DFT results

PBEsol gives a (101̄0) slab of BaRh₂In (R3̄m) (8.0 Å thin film) a work function φ of 3.4 eV.

r2SCAN predicts that Ta₅Ti₆NbAl₁₂ (I4/mmm) has an average volume per atom of 16 Å3/atom.

HSE06 predicts that AuSnAs (P3m1) (remark: doubtful: it includes the strain energy of another functional's geometry) has an E_form of 0.0 eV per atom.

HSE06 predicts that a neutral Ni vacancy (next to 4 Fe and 8 Ni) in Fe4Co4Ni5 (I4/m) (26-atom cell) has a density of electronic states g(E) within roughly 0.4 eV on either side of the Fermi level of 0.307 states/eV per atom, a degree of spin polarisation around EF of -29.61 %, a total spin magnetic moment of the cell of 46.78 μ_B and a maximum site-projected spin moment of 3.343 μ_B.